DFT results

When TiWB2 (Amm2, No. 38) is calculated with the Boltzmann equation for a metal (on r2SCAN's electron-phonon coupling, with PBEsol's spin-orbit correction), the electronic mean free path ℓ at room temperature from r²SCAN, with any spin–orbit coupling correction included is 18.1 nm, the ρph(300 K) from r2SCAN with any SOC correction is 12.83 μΩ-cm, the ρ(300 K) for 8 nm × 8 nm wire (r2SCAN, SOC-corrected where applicable) is 28.0 μΩ-cm, the τ_Drude (300 K, r2SCAN, SOC-corrected where applicable) is 28.6 fs, the resistivity anisotropy ρ_max/ρ_min is 1.58 and the phonon-limited electrical resistivity at room temperature in the lowest-resistivity direction is 11.14 μΩ-cm.

When CsAuCd2 (R3m, No. 160) is calculated with the Boltzmann equation for a metal (on r2SCAN's electron-phonon coupling, with PBEsol's spin-orbit correction), the electronic mean free path ℓ at room temperature from r²SCAN, with any spin–orbit coupling correction included is 8.1 nm, the ρph(300 K) from r2SCAN with any SOC correction is 28.04 μΩ-cm, the ρ(300 K) for 8 nm × 8 nm wire (r2SCAN, SOC-corrected where applicable) is 32.2 μΩ-cm, the Drude relaxation time at room temperature is 8.9 fs, the resistivity anisotropy ρ_max/ρ_min (r2SCAN, with any spin-orbit correction) is 9.06 and the phonon-limited resistivity at room temperature along the most conductive direction (r2SCAN, with any spin-orbit correction) is 19.72 μΩ-cm.

We ran phonons alone in r2SCAN, at 300 K on PdBe2 (Fddd, No. 70) and found that its electronic mean free path ℓ at room temperature from r²SCAN, with any spin–orbit coupling correction included is 12.7 nm and its resistivity due to electron-phonon scattering at room temperature is 11.04 μΩ-cm.

We ran phonons alone in r2SCAN, at 300 K on Sc4GeSe3 (I4/mmm, No. 139) and found that its electronic mean free path ℓ at room temperature from r²SCAN, with any spin–orbit coupling correction included is 7.1 nm and its ρph(300 K) from r2SCAN with any SOC correction is 24.15 μΩ-cm.

We ran the Boltzmann equation for a metal (on r2SCAN's electron-phonon coupling, with PBEsol's spin-orbit correction) on GeSbTe3 (R3m, No. 160) (remark: relaxed again to a c axis 6% longer than its try's) and found that its electronic mean free path ℓ at room temperature from r²SCAN, with any spin–orbit coupling correction included is 4.3 nm and its ρph(300 K) from r2SCAN with any SOC correction is 59.83 μΩ-cm.

We ran phonons alone in r2SCAN, at 300 K on Sm2Cu2Cd (P4/mbm, No. 127) and found that its electronic mean free path ℓ at room temperature from r²SCAN, with any spin–orbit coupling correction included is 2.9 nm and its ρph(300 K) from r2SCAN with any SOC correction is 50.51 μΩ-cm.

When Zr2ZnC (Cmcm, No. 63) is calculated with phonons alone in r2SCAN, at 300 K, the electronic mean free path ℓ at room temperature from r²SCAN, with any spin–orbit coupling correction included is 6.5 nm and the resistivity due to electron-phonon scattering at room temperature is 32.82 μΩ-cm.

When Sc3SiSe2 (C2/c, No. 15) is calculated with phonons alone in r2SCAN, at 300 K, the electronic mean free path ℓ at room temperature from r²SCAN, with any spin–orbit coupling correction included is 10.5 nm and the resistivity due to electron-phonon scattering at room temperature is 20.18 μΩ-cm.

When V3PN (Cmcm, No. 63) is calculated with phonons alone in r2SCAN, at 300 K, the electronic mean free path ℓ at room temperature from r²SCAN, with any spin–orbit coupling correction included is 2.0 nm and the ρph(300 K) from r2SCAN with any SOC correction is 66.06 μΩ-cm.

When Sr2LuPt7P3 (I-4m2, No. 119) is calculated with the Boltzmann equation for a metal (on r2SCAN's electron-phonon coupling, with PBEsol's spin-orbit correction), the electronic mean free path ℓ at room temperature from r²SCAN, with any spin–orbit coupling correction included is 5.9 nm, the resistivity due to electron-phonon scattering at room temperature is 71.07 μΩ-cm, the ρ(300 K) for 8 nm × 8 nm wire (r2SCAN, SOC-corrected where applicable) is 78.2 μΩ-cm, the τ_Drude (300 K, r2SCAN, SOC-corrected where applicable) is 13.0 fs, the resistivity anisotropy ρ_max/ρ_min (r2SCAN, with any spin-orbit correction) is 3.50 and the phonon-limited resistivity at room temperature along the most conductive direction (r2SCAN, with any spin-orbit correction) is 54.15 μΩ-cm.

We ran phonons alone in r2SCAN, at 300 K on C54 TiSi2 and found that its electronic mean free path ℓ at room temperature from r²SCAN, with any spin–orbit coupling correction included is 12.2 nm and its ρph(300 K) from r2SCAN with any SOC correction is 11.13 μΩ-cm.

We ran phonons alone in r2SCAN, at 300 K on CrB-type NbB and found that its electronic mean free path ℓ at room temperature from r²SCAN, with any spin–orbit coupling correction included is 16.2 nm and its ρph(300 K) from r2SCAN with any SOC correction is 9.69 μΩ-cm.